DFT results

[HSE06] missing O atom near the interface of a SiO2 film on GaN(1-100), z = 0.7 Å into a-SiO2 (z = 0 at interface 1), bonding neighbors: 1 Ga, 1 Si (remark: one site in one model; shallow levels aren't counted): lowest-energy charge state with the Fermi level at the GaN valence band edge = 2 e, most stable defect charge when the Fermi energy is at the bottom of the GaN conduction band = 0.00 e
[r2SCAN] interface-adjacent H interstitial in the HfO2/GaN(0001) heterostructure, in a-HfO2, 4.6 Å from interface 2 with the N face (000-1) of GaN, relaxed with 1 O bond(s) at charge +1 and 3 Hf bond(s) at charge -1 (remark: one site in one model; shallow levels aren't counted): lowest-energy charge state with the Fermi level at the GaN valence band edge = 1 e, most stable defect charge when the Fermi energy is at the bottom of the GaN conduction band = -1 e
[r2SCAN] interstitial H near the interface of Al2SiO5 on GaN(0001), 1.8 Å into the amorphous Al2SiO5 from interface 1, the Ga face, (0001), of GaN against Al2SiO5, bonded to 1 O at charge +1, bonded to 1 Si at charge -1 (remark: one site in one model; shallow levels aren't counted; includes a wider rearrangement of the stack; its depth differs with its charge): lowest-energy charge state with the Fermi level at the GaN valence band edge = 1 e, most stable defect charge when the Fermi energy is at the bottom of the GaN conduction band = -1 e